DFT results

Task: estimate the DFT-PBEsol result for CoAg2Cu (space group No. 123) (remark: without LO-TO splitting).
Answer: highest zone-center phonon frequency 223 cm⁻¹

Q: What does PET-OMat-S (machine-learned potential) give for YNiIn5 (space group No. 123) (remark: without LO-TO splitting)?
A: The highest zone-center phonon frequency is 174 cm⁻¹.

Task: estimate the SevenNet-0 (machine-learned potential) result for ScGaN2 (space group R-3m) (remark: without LO-TO splitting).
Answer: highest zone-center phonon frequency 644 cm⁻¹

Task: estimate the MACE-MPA-0 (machine-learned potential) result for Hf2ZnAl (space group No. 47) (remark: without LO-TO splitting).
Answer: highest zone-center phonon frequency 271 cm⁻¹

Q: What does PET-MAD-S 1.6 (machine-learned potential) give for Be8HfNb3 (space group No. 69) (remark: without LO-TO splitting)?
A: The highest zone-center phonon frequency is 686 cm⁻¹.

Task: estimate the rVV10 result for W4S7Te (space group No. 156) (remark: without LO-TO splitting).
Answer: highest zone-center phonon frequency 410 cm⁻¹

Q: What does MACE-MPA-0 (machine-learned potential) give for HfZrCo4 (space group P-3m1) (remark: without LO-TO splitting)?
A: The highest zone-center phonon frequency is 273 cm⁻¹.

Task: estimate the DFT (r2SCAN) result for alpha-lithium nitride (+1% biaxial strain in the (0001) plane) (remark: without LO-TO splitting).
Answer: highest zone-center phonon frequency 686 cm⁻¹

Q: What does rev-vdW-DF2 give for AuS2Cl (space group C2221) (remark: without LO-TO splitting)?
A: The highest zone-center phonon frequency is 612 cm⁻¹.

Task: estimate the MACE-MPA-0 (machine-learned potential) result for AlCo3Ag (space group No. 160) (remark: without LO-TO splitting).
Answer: highest zone-center phonon frequency 290 cm⁻¹

Q: What does rVV10 give for CdNi5 (space group No. 65) (remark: without LO-TO splitting)?
A: The highest zone-center phonon frequency is 253 cm⁻¹.

Q: What does rVV10 give for C14H10In2Cl4O4 (space group P-1) (on the lattice of C14H10Al2Cl4O4) (remark: without LO-TO splitting)?
A: The highest zone-center phonon frequency is 3136 cm⁻¹.

Q: What does PET-OMat-S (machine-learned potential) give for Pb2GeSiP4 (space group No. 82) (remark: without LO-TO splitting)?
A: The highest zone-center phonon frequency is 459 cm⁻¹.

Task: estimate the MACE-MPA-0 (machine-learned potential) result for MnNi7 (space group No. 187) (remark: without LO-TO splitting).
Answer: highest zone-center phonon frequency 276 cm⁻¹

Task: estimate the MACE-MPA-0+D3(BJ) (machine-learned potential) result for La2BiAlO6 (space group No. 87) (remark: without LO-TO splitting).
Answer: highest zone-center phonon frequency 679 cm⁻¹

Q: What does SevenNet-l3i5 (machine-learned potential) give for TiAu6Ag (space group No. 12) (remark: without LO-TO splitting)?
A: The highest zone-center phonon frequency is 175 cm⁻¹.